{"compound": "Pt7Ag5", "space_group": "Pmm2", "system": "neutral Pt-on-Ag antisite (next to 5 Ag and 7 Pt), 36-atom cell", "method": "r2SCAN+SOC", "DOS within ~0.4 eV of EF [states/eV per atom]": 0.732}
{"compound": "B3CsH3", "space_group": "Fm-3m, No. 225", "system": "substitutional silicon on the boron site (Si_B), site fraction 1/24", "method": "r2SCAN", "remark": "doubtful: the cell's symmetry or starting geometry may have kept it from a lower structure", "d_avg (doped site to nearest atom) [Å]": 1.473}
{"compound": "CdSe3Sn2", "space_group": "I4/mmm, No. 139", "method": "HSE06", "DOS within ~0.4 eV of EF [states/eV per atom]": 0.064}
{"compound": "CdCl2OPb", "space_group": "P21/c, No. 14", "method": "PBEsol", "wavenumber of the lowest-lying optical phonon at the Brillouin zone centre (negative if imaginary) [cm-1]": 23.92}
{"compound": "Ir5CuAl4", "space_group": "P4/mmm", "system": "(110) surface, 4.2 Å film", "method": "LDA", "work function φ [eV]": 5.14}
{"compound": "GdMg3", "space_group": "Fm-3m, No. 225", "system": "(110) slab, 5.1 Å thick film", "method": "LDA (VWN)", "remark": "not the ground state", "magnetic moment [Bohr magnetons per atom]": 1.82}
{"compound": "CuAl2-type NiTa2", "system": "substitutional gold on the nickel site (Au_Ni), site fraction 1/8", "method": "r2SCAN", "ΔE_sub [eV]": 0.98}
{"compound": "Hf2O11Sr4Ti2", "space_group": "Pm, No. 6", "method": "r2SCAN+D3(BJ)-ATM", "remark": "doubtful: it includes the strain energy of another functional's geometry", "enthalpy of formation [eV atom⁻¹]": -3.42}
{"compound": "NiPdTi2", "space_group": "Cmmm, No. 65", "method": "PBEsol", "θD^el [K]": 363.1}
{"compound": "H2LiN", "space_group": "C2/c, No. 15", "system": "2D slab, 3 ML", "method": "rVV10", "E_vac − E_CBM [eV]": 1.94}
{"compound": "BaLi2MnO8V2", "space_group": "P-3, No. 147", "system": "neutral vanadium antisite on the lithium site, 42-atom cell, chemical potentials of the pure elements", "method": "r2SCAN+rVV10", "remark": "doubtful: it includes the strain energy of another functional's geometry", "energy of formation [eV]": 2.30}
{"compound": "Au7Ag3", "space_group": "C2/m", "method": "PBEsol", "enthalpy of formation [eV atom⁻¹]": -0.05}
{"compound": "wurtzite BP", "space_group": "P63mc", "system": "(10-10) surface, 8.3 Å film", "method": "r2SCAN", "theoretical Eg [eV]": 0.91, "experimental value": "bulk BP (phase not stated): band gap = 2.1 eV (approximate value)"}
{"compound": "AsCuOPd", "space_group": "P4/nmm, No. 129", "system": "(100) slab, 7.8 Å thick film", "method": "vdW-DF3-opt1", "remark": "doubtful: it includes the strain energy of another functional's geometry", "surface energy γ [J/m²]": 0.77}
{"compound": "CoPt6Sn", "space_group": "P4/mmm, No. 123", "system": "neutral interstitial carbon (C_i), 32-atom cell, chemical potentials of the pure elements", "method": "SevenNet-l3i5 (machine-learned potential)", "energy of formation [eV]": 1.89}
{"compound": "Cu4PdY5", "space_group": "P4/mmm, No. 123", "system": "neutral palladium antisite on the copper site (Pd_Cu) (site 2 of 2), 40-atom cell, chemical potentials of the pure elements", "method": "N12", "remark": "doubtful: it includes the strain energy of another functional's geometry", "energy of formation [eV]": -1.27}
{"compound": "InTe", "space_group": "Fm-3m, No. 225", "system": "substitutional copper on the indium site (Cu_In), site fraction 1/16", "method": "PBEsol", "remark": "doubtful", "ΔE_sub [eV]": 0.74}
{"compound": "K2LiNaO4Pb", "space_group": "Cm, No. 8", "method": "r2SCAN", "electron effective mass [mₑ]": 0.45}
{"compound": "HfTaN", "space_group": "P4/nmm", "system": "Nb substituting for Ta, 1 in 8", "method": "r2SCAN", "ΔE_sub [eV]": -0.01}
{"compound": "AsAu2O8P", "space_group": "C2, No. 5", "method": "PBEsol+D3(BJ)", "remark": "doubtful: it includes the strain energy of another functional's geometry", "enthalpy of formation [eV atom⁻¹]": -0.94}
{"compound": "MgMoO4", "space_group": "C2/c, No. 15", "system": "substitutional fluorine on the oxygen site (F_O) (2-fold site), site fraction 1/24", "method": "r2SCAN+D3(BJ)", "total spin moment ms of the cell [μB]": 1, "highest spin magnetic moment among all atomic sites [μB]": 0.494}
{"compound": "hexagonal B2Ta", "system": "substitutional vanadium on the tantalum site, site fraction 1/8", "method": "TM", "ΔE_sub [eV]": -0.16}
{"compound": "Sc3SeSi", "system": "(100) slab, ~15 Å thick, indexed on the ordered crystal's axes, outermost Sc replaced by Fe", "method": "HISS", "highest spin magnetic moment among all atomic sites [μB]": 2.632}
{"compound": "monoclinic Lu2O3", "system": "(100) slab, 11.2 Å thick film", "method": "PBEsol", "surface energy γ [J/m²]": 1.30}
{"compound": "I2SSb2Se", "space_group": "Pm, No. 6", "system": "2D slab, 3 ML", "method": "HSE06+D3(BJ)", "theoretical Eg [eV]": 1.39}
{"compound": "Co4HfY", "space_group": "F-43m, No. 216", "system": "neutral cobalt antisite on the hafnium site (Co_Hf), 24-atom simulation cell", "method": "MS-PBEl", "DOS within ~0.4 eV of EF [states/eV per atom]": 0.752, "near-EF spin polarization [%]": -33.59, "total spin moment ms of the cell [μB]": 18.42, "highest spin magnetic moment among all atomic sites [μB]": 1.830}
{"compound": "Mg4OSe3", "space_group": "Pm-3m, No. 221", "method": "HSE06", "median ħω of optical transitions [eV]": 7.365}
{"compound": "NaCl-type SeZn", "method": "HSE06", "compression modulus [GPa]": 79, "experimental value": "SeZn (zincblende, F-43m): bulk modulus = 62 GPa (ultrasonic)"}
{"compound": "KNaNbO5Sm", "space_group": "P4/nmm, No. 129", "system": "(100) slab, 5.6 Å thick film", "method": "PBEsol", "work function φ [eV]": 3.65}
{"compound": "ordered Cs0.5Rb0.5LaO2", "space_group": "P-6m2, No. 187", "method": "SevenNet-l3i5 (machine-learned potential)", "remark": "without LO-TO splitting", "highest Γ-point phonon frequency [cm-1]": 395}
{"compound": "Ba2GeIrPt", "space_group": "P4/nmm, No. 129", "system": "substitutional gallium on the germanium site (Ga_Ge), dopant: Ga, 12.5%", "method": "r2SCAN", "unit-cell edge length a [Å]": 4.350, "lattice constant c [Å]": 15.22, "average nearest-neighbor distance at the 4-coordinate dopant site [Å]": 2.536, "volume change per atom [%]": 0.173}
{"compound": "CGeSi2", "space_group": "Pmm2, No. 25", "system": "substitutional tin on the silicon site (Sn_Si) (site 6 of 6), site fraction 1/24", "method": "r2SCAN-L", "DOS within ~0.4 eV of EF [states/eV per atom]": 0.102}